First-principles data

When a surface Ru atom (bonded to 9 Ru, and to Cl of the adsorbate; 1.2 Å below the adsorbate-free surface's top heavy atom; one of 4 alike) beside reacted Si2Cl6 (split into Cl4Si2 (on O and Ru) and 2 × Cl (on Ru)) on Ru(0001) slab with an ordered (2×2) overlayer of O adatoms in threefold hcp positions (¼ monolayer) (θ = 0.99 nm⁻²) is calculated with r²SCAN+rVV10 (remark: other products may be lower), the minimum bond distance r_min(Ru–Ru) is 2.58 Å, the longest Ru–Ru bond length is 2.72 Å and the d(Ru–Cl_ads) is 2.53 Å.